Simulation summary

ordered CuGa0.25Al0.75 [P4/mmm] was studied in HSE06 (remark: doubtful: it includes the strain energy of another functional's geometry), where its ΔE_f equals -0.11 eV per atom.

Within MACE-MPA-0 (machine-learned potential), Ti3S [Cmcm] is found to have a Voigt–Reuss–Hill shear modulus of 57.64 GPa, a Young's modulus E in the Hill approximation of 152.0 GPa, a ν_VRH of 0.319, a longitudinal acoustic velocity (polycrystalline average) of 6.731 km/s, a shear sound speed (polycrystalline) of 3.473 km/s and a Debye temperature from elastic wave velocities of 466.7 K.